DFT results

Q: What does PBEsol on HSE06 geometries give for the Ge_Ga–Mn_Ga complex in wurtzite GaN (P63mc, No. 186) (charge +1, spin 2, about C1 symmetry, nucleus: Ga with 4 N at 1.93 to 1.98 Å, 3.18 Å from the atom with the most spin)?
A: The ⁶⁹Ga quadrupole coupling constant is 10.0 MHz and the spin density integrated over the atom's Voronoi cell is 0.010 electrons.